Computed values

* Si(100) slab with HBr uptake of 3.4 molecules per square nanometre, built from the bare p(2×2) surface with buckled dimers, removal of one surface atom as SiBr4(g), 1.18 nm^2 surface supercell: r²SCAN+rVV10 (remark: not checked against measurements; an upper bound) ΔE<sub>rem</sub> (minimum over sites found, any ligands supplied by the surface) 7.03 eV
* the aqueous cleavage of the Si-Si bond of SiH-Si under the dimer of a nine-atom cage cut from Si(100) and capped with H (a cluster model of silicon) by HF, 3 further explicit waters, etchant at 1 mol/L, direct path with no adduct: r²SCAN-D4/SMD//B3LYP-D4 (remark: this method missed its lab check; no saddle was found, so a constrained structure stands in for it) Gibbs energy of the first transition state relative to the separated reactants (Si-F forms, Si-Si breaks and 2 H transfers, 25 °C) 115.2 kJ/mol
* *CH<sub>3</sub>C(CH<sub>3</sub>)NH → *CH<sub>3</sub>C(CH<sub>3</sub>)N + *H over Mo(110): rev-vdW-DF2 (remark: not checked against measurements) ΔE<sub>rxn</sub> (species adsorbed separately) -1.07 eV
* NH<sub>2</sub>/NH-terminated amorphous Si<sub>3</sub>N<sub>4</sub> (4.3 NH<sub>2</sub>/nm², 4.3 NH/nm²), reaction N-H* + RuCpEt(CO)2 → N-RuEt(CO)2* + CpH (RuCpEt(CO)2 = dicarbonyl(cyclopentadienyl)(ethyl)ruthenium) at a full inhibitor layer of acetylacetone (enol) (bound by Hacac + NH2* → C5H7O2* + NH3; 3.4 per nm²), less one molecule per cell,, simulation cell cross-section 1.16 nm²: HSE06-D3(BJ)//r²SCAN+rVV10 (remark: not checked against measurements; an unconfirmed saddle; its edge-sharing tetrahedra may be unusually reactive; one patch of a glass that a learned potential made; the slab has a lower form) apparent activation energy relative to the separated reactants 2.07 eV, activation energy from the adsorbed state 2.86 eV, TS energy on the inhibited surface relative to that on the uninhibited surface, each at its best site 1.27 eV
* a free-standing (110) film of 6 cation layers cut from tetragonal (P42/nmc) HfO2, indexed on a 3.6 × 3.6 × 5.2 Å cell, at -3% biaxial strain, bare: r²SCAN+rVV10 (remark: not checked against measurements) tension-positive in-plane stress of the strain-matched bulk in the direction of the 4.89 Å cell edge -19.20 GPa, in-plane stress perpendicular to the 4.89 Å cell edge in the bulk crystal at the same strain (tensile positive) -14.87 GPa, unsigned in-plane shear stress of the strain-matched bulk in the direction of the 4.89 Å cell edge 0.00 GPa
* reaction Ru(dmbd)(CO)3* → Ru(CO)3* + dmbd* on Ru(0001) precovered with 1.3 dmbd per nm², 1.59 nm² cell, dmbd: 2,3-dimethylbutadiene: optB88-vdW//rev-vdW-DF2 (remark: the same calculation in rev-vdW-DF2 missed its lab check on clean surfaces' barriers; a lower path may have been missed; only an estimate, as no saddle converged) saddle-point energy with respect to the gaseous reactant -2.60 eV
* interstitial F at the Σ5 (310)[001] symmetric tilt grain boundary in fluorite NiSi2, one solute atom per 0.92 nm²: GGA-PBEsol (remark: not checked against measurements; the fracture surfaces are metastable; the cut leaves faces that lie above the crystal's plain ones) solute-induced change in the work of separation per solute atom in the Rice-Wang model, lowest-energy site on either fracture surface (negative = embrittling) -1.63 eV
* gallium nitride, Ti at the Ga position (Ti<sub>Ga</sub>), charge 0, spin 1/2, about Cs symmetry, nucleus: Ga with 4 N at 1.93 to 1.95 Å, 3.23 Å from the atom with the most spin, mean of 2 alike: DD-PBE0 on HSE06 geometries ⁶⁹Ga quadrupolar coupling constant C<sub>Q</sub> 3.05 MHz, net unpaired spin inside the atomic Voronoi polyhedron 0.006 electrons
* gaseous NbH3Cp2, 10 Pa in 100 Pa of N2: unimolecular rate theory on ωB97M(2)//PBE0-D3(BJ) (remark: the same calculation in ωB97M-V missed its lab check on main-group rates; the fastest channel needs a change of spin, so may be far slower) log10 of an upper bound on the total one-step unimolecular decomposition rate in s⁻¹ at 100 °C 3.7, log10 of an upper bound on the total one-step unimolecular decomposition rate in s⁻¹ at 200 °C 5.7, log10 of an upper bound on the total one-step unimolecular decomposition rate in s⁻¹ at 300 °C 6.4, log10 of an upper bound on the total one-step unimolecular decomposition rate in s⁻¹ at 400 °C 6.7
* a shorted capacitor of polar (Pca21) HfO2 (001) between Hf(0001) electrodes, 8 cation planes thick, hcp Hf strained to fit the film, abrupt single-domain model, polarization counted from cubic fluorite: RPBE on r²SCAN+rVV10 geometries (remark: the same calculation in r2SCAN+rVV10 missed its lab check; the electrode is strained by up to 5.6%; includes any change in the interface's bonding) ΔΦ<sub>B</sub> for electrons (P away from electrode − P toward electrode) -0.42 eV
* gas-phase reaction Si(nPr)(OMe)3 + H2O → Si(OH)(OMe)3 + C3H8: CCSD(T)//PBE0-D3(BJ) (remark: not checked against measurements; the barrier from the reactants' complex may be much higher) one-step activation enthalpy at 298 K relative to the separated reactants 170.3 kJ/mol
* gas-phase dissociative ionization e⁻ + MnMe(CO)2 → MnMe(CO) + CO⁺ + 2 e⁻: PBE0-D3(BJ)//ωB97X-D3(BJ) (remark: not checked against measurements; a structure keeps a stray imaginary mode) thermochemical threshold E<sub>th</sub>(0 K) 14.66 eV